With DFT (r2SCAN), we obtain for a sheet of CdTiBr3Cl3 (remark: doubtful: it includes the strain energy of another functional's geometry) a ΔE_f of -1.48 eV atom⁻¹.
With DFT (PBE), we obtain for Y2Si3N4O3 [P-421m] a ΔE_f of -2.10 eV atom⁻¹.
With rSCAN, we obtain for ordered AlP₀.₅Sb₀.₅ [Pmn2₁] (remark: doubtful: it includes the strain energy of another functional's geometry) a ΔE_f of -0.48 eV atom⁻¹.
Calculations on ScMnNi₂P₂ [Pmc2₁] with DFT (r2SCAN) (remark: doubtful: it includes the strain energy of another functional's geometry) yield a ΔE_f of -0.94 eV atom⁻¹.
With PBE+D3(BJ), we obtain for a freestanding sheet of VNbSe₄ [P2/m] (1 layer) a ΔE_f of -0.63 eV atom⁻¹.
Calculations on ordered Sn₀.₅Ge₀.₂₅Si₀.₂₅O₂ [Pm] with DFT (PBEsol) yield a ΔE_f of -1.94 eV atom⁻¹.
Calculations on Pt₂Ga₃ [P-3m1] with DFT (PBE) (remark: doubtful: it includes the strain energy of another functional's geometry) yield a ΔE_f of -0.54 eV atom⁻¹.
Calculations on ordered Mg₀.₂₅Zn₀.₇₅S₀.₅Se₀.₅ [Fmm2] with PET-OMat-S+D3(BJ) (machine-learned potential) yield a ΔE_f of -0.90 eV atom⁻¹.